Computed values

polar Pca2_1 HfO$_{2}$(001) slab between the (110) faces of two vanadium electrodes shorted together, t = 8 cation planes, V (bcc) strained to film, abrupt, single-domain, P relative to Fm-3m fluorite by RPBE on r2SCAN+rVV10 geometries (remark: the same calculation in HSE06 missed its lab check) => electron barrier (interface that the polarization points away from) 1.24 eV, electron barrier (interface that the polarization points toward) 0.93 eV, hole barrier (interface that the polarization points away from) 3.30 eV, hole barrier (interface that the polarization points toward) 3.61 eV